Computed values

A neutral vacancy on the Pt sublattice (V(Pt)) in PtCuAl2 [#225] (32-atom cell, from the pure elements) was studied in LDA (remark: doubtful: it includes the strain energy of another functional's geometry), where its ΔEf equals 3.04 eV. Within AM05, a neutral Sb interstitial (Sb(i)) in In2PSb [#156] (36-atom cell, from the pure elements) (remark: doubtful: it includes the strain energy of another functional's geometry) is found to have a ΔEf of 1.86 eV. A neutral Ba vacancy in Ba2Ir3AgSn4 [P-4m2] (30-atom cell, from the pure elements) was studied in PBEsol, where its ΔEf equals 3.67 eV. Within r2SCAN, a neutral vacancy on the O sublattice (V(O)) (site 3 of 8) in Ti3SiO8 [#6] (24-atom cell, from the pure elements) (remark: doubtful: it includes the strain energy of another functional's geometry) is found to have a ΔEf of 5.98 eV.